Calculated properties

formula & space group & functional & energy relative to the composition-weighted average of AuCuIn$_2$Te$_4$ and AuAgIn$_2$Te$_4$ in their I$\bar{4}$2m forms [meV/atom] \\
\hline
In$_4$AgCuAu$_2$Te$_8$ & No. 38 & DFT-PBEsol & 2.264 \\